DFT results

When a Co dopant on a Mg site in MgZn$_{3}$Se$_{4}$ in P$\bar{4}$3m, No. 215 (an ordered alloy) is calculated with hybrid DFT (HSE06), the distance from the Co atom to its nearest neighbour, Se (charge 0) is 2.45 Å and the displacement of the Co atom from the lattice site (charge 0) is 0.00 Å. When interstitial Co in γ-InSe in R3m is calculated with hybrid DFT (HSE06), the distance from the Co atom to its nearest neighbour, Se (charge +2) is 2.39 Å and the distance from the Co atom to its nearest neighbour, Se (charge +1) is 2.60 Å.